Simulation summary

r2SCAN, intrinsic part, bands filled at 300 K gives Rh$_{2}$IrTe$_{3}$ (P6$_{3}$/mmc) a spin Hall conductivity (r2SCAN) of 178 ħ/e S/cm and a r2SCAN spin Hall conductivity with spin polarization parallel to the spin current of 475 ħ/e S/cm.

DFT-r2SCAN gives a (20-21)-oriented surface of gallium monophosphide (GaP) (P6$_{3}$/mmc) a surface energy of 0.10 J/m2. Measurements on GaP (F-43m) find a surface energy of 2.6 J/m² (single crystal, (100) face, indentation bend fracture).